Simulation summary

r2SCAN meta-GGA run on SrAl (space group Cmcm, No. 63), neutral Va(Sr), 32-atom simulation cell finished: D(E) averaged from about 0.4 eV below to about 0.4 eV above EF = 0.669 states/eV per atom
r2SCAN meta-GGA run on CoPtGe4 (space group R-3m, No. 166), Ga(Pt), 1 out of 4 finished: D(E) averaged from about 0.4 eV below to about 0.4 eV above EF = 0.348 states/eV per atom
DFT-LDA run on InGaNAs (space group Cm, No. 8), P(N) (next to 1 Ga and 3 In), 1 out of 8 finished: D(E) averaged from about 0.4 eV below to about 0.4 eV above EF = 0.151 states/eV per atom
HSE06 hybrid DFT run on 4H-BaRuO3, Bi(Ru), 1 out of 8 finished: D(E) averaged from about 0.4 eV below to about 0.4 eV above EF = 0.349 states/eV per atom
HSEsol run on GaAlNAs (space group P2221), neutral Ga vacancy, 32-atom cell finished: D(E) averaged from about 0.4 eV below to about 0.4 eV above EF = 0.135 states/eV per atom
SOGGA run on CaLa4Te5 (space group I4/m, No. 87) finished: D(E) averaged from about 0.4 eV below to about 0.4 eV above EF = 0.617 states/eV per atom
r2SCAN+D3(BJ)-ATM run on Sc4Ru3Si (space group P4/mmm, No. 123), neutral O(i), 32-atom simulation cell finished: D(E) averaged from about 0.4 eV below to about 0.4 eV above EF = 0.453 states/eV per atom
HISS run on Nb2AlC MAX phase finished: D(E) averaged from about 0.4 eV below to about 0.4 eV above EF = 0.287 states/eV per atom
rev-vdW-DF2 run on Sn4SiGe3 (space group Pmm2), neutral Sn vacancy (site 4 of 4), 32-atom cell finished: D(E) averaged from about 0.4 eV below to about 0.4 eV above EF = 0.240 states/eV per atom
AM05 run on GaAl3N2Sb2 (space group Cmm2, No. 35) finished: D(E) averaged from about 0.4 eV below to about 0.4 eV above EF = 0.238 states/eV per atom
HSE06 hybrid DFT run on Sr5InGa5 (space group P-6m2, No. 187), neutral Va(Ga) (4-fold site), 33-atom simulation cell finished: D(E) averaged from about 0.4 eV below to about 0.4 eV above EF = 0.446 states/eV per atom
HISS+SOC run on Ba3YHf2O9 (space group P-3m1), neutral Ba vacancy (site 1 of 2), 30-atom cell finished: D(E) averaged from about 0.4 eV below to about 0.4 eV above EF = 0.568 states/eV per atom
BLYP run on MgSc2ZrO (space group P4/mmm, No. 123) finished: D(E) averaged from about 0.4 eV below to about 0.4 eV above EF = 0.664 states/eV per atom
HSE06 hybrid DFT run on ZrTiNb2N4 (space group P3m1) finished: D(E) averaged from about 0.4 eV below to about 0.4 eV above EF = 0.211 states/eV per atom
rev-vdW-DF2 run on SnGeS2SeTe (space group P1, No. 1) finished: D(E) averaged from about 0.4 eV below to about 0.4 eV above EF = 0.235 states/eV per atom, mixing enthalpy with respect to Pm Ge2S2SeTe and Pm Sn2S2SeTe = 14.14 meV/atom
mBEEF run on MgLaAg2 (space group P63/mmc), In substituting for Ag, 1 in 16 finished: D(E) averaged from about 0.4 eV below to about 0.4 eV above EF = 0.677 states/eV per atom